orthorhombic (Pca2_1) Hf₀.₅Zr₀.₅O₂(001) ferroelectric capacitor with Ti-terminated TiN(111) electrodes at zero bias, single-domain ordered alloy with 8 cation layers, abrupt contacts to rock-salt TiN strained to the film's lattice, zero of polarization at cubic fluorite, polarized toward the top contact, where 1/6 O is added per outermost cation / TASK on r²SCAN+rVV10 geometries (remark: not checked against measurements; sensitive to spin; the reference film became distorted at an interface) / change in electron barrier height at the top interface relative to the stoichiometric interface: 0.39 eV
gas-phase reaction e + CoCl(CO)₂ → Co(CO)₂ + Cl⁺ + 2e / B2GP-PLYP-D3(BJ)//ωB97X-D3(BJ) (remark: not checked against measurements; the double hybrid and the other functionals disagree; spin-contaminated) / thermochemical threshold at 0 K: 15.85 eV